{"compound": "cubic Sc2O3", "space_group": "Ia-3", "system": "P migration by the interstitial mechanism, path: the lowest for long-range travel, charge -1", "method": "DFT-PBEsol", "remark": "a rival form or path lies close; not checked against measurements", "activation volume for migration (positive when the barrier increases with pressure) [Å³]": 2.4, "lowest slope of migration energy vs. tensile biaxial strain in the (001) plane among hop orientations [meV/%]": -80, "maximum ∂Em/∂ε_biax over orientations, (001) plane, tensile strain positive [meV/%]": 70, "min. dE_m/dε over orientations (uniaxial stress ∥ [110], tensile ε > 0) [meV/%]": -131, "upper limit over orientations of the slope of hopping barrier versus tensile strain, uniaxial loading along [110] [meV/%]": 70}